Calculated properties

SnGeS2Te2 (space group No. 6) by optB88-vdW -> D(E) averaged from about 0.2 eV below to about 0.2 eV above EF 0.161 states/eV per atom
HfSSe (space group P3m1) by rev-vdW-DF2 -> lowest zone-centre optic mode frequency (negative when imaginary) 108.6 cm-1
LuOCl (space group P4/nmm) by HSE06@PBE -> theoretical bandgap energy 6.40 eV
WMo2N3 (space group No. 194) by WC -> D(E) averaged from about 0.4 eV below to about 0.4 eV above EF 0.454 states/eV per atom
Cr2PI (space group No. 31), +1% uniaxial deformation along [001] by SevenNet-l3i5 (machine-learned potential) (remark: doubtful) -> energy relative to the unstrained structure 0.760 meV/atom, longitudinal stress in uniaxial tension (+) or compression (−) 1.331 GPa
TaWMo2P4 (space group No. 38) by DFT (r2SCAN) -> distance from phosphorus to the furthest atom in its first coordination sphere 2.505 Å
Al2InGaO6 (space group R3), -1.6% uniaxial strain along [11-20] by DFT (PBEsol) -> average volume per atom 9.6 Å3/atom
MnFe2Co2Ni7 (space group No. 47), (001) biaxial strain, ε = -2% by DFT (PBE) -> theoretical bandgap energy 0.00 eV
W3Mo5N8 (space group No. 12), -1% uniaxial deformation along [001] by PET-OMat-S (machine-learned potential) -> average volume per atom 10.1 Å3/atom
Ta3VO10 (space group No. 6), -1% uniaxial deformation along [010] by PET-OMat-S (machine-learned potential) -> energy relative to the unstrained structure 0.989 meV/atom, longitudinal stress in uniaxial tension (+) or compression (−) -2.265 GPa
W4GaSe8 (space group F-43m), on the lattice of W4GaS8 by DFT (PBE) -> mean nearest-neighbour distance 2.406 Å, first-shell ⟨d⟩ at the Se site 2.504 Å
InZnSiN3 (space group No. 9) by DFT (PBEsol) -> average volume per atom 11.8 Å3/atom
Ca2In2O5 (space group Ima2) by optB88-vdW (remark: doubtful: it includes the strain energy of another functional's geometry) -> formation energy from the elements -2.43 eV atom⁻¹
HfSiC2 (space group No. 186) by GLLB-SC -> directionally averaged hole effective mass (harmonic mean) 0.779 m₀
Ti3PtSi4 (space group No. 6), (010) biaxial strain, ε = +0.75% by PET-OMAD-S (machine-learned potential) -> average volume per atom 14.6 Å3/atom
AlGaAs2 (space group No. 156) by DFT (PBEsol) -> directionally averaged hole effective mass (harmonic mean) 0.158 m₀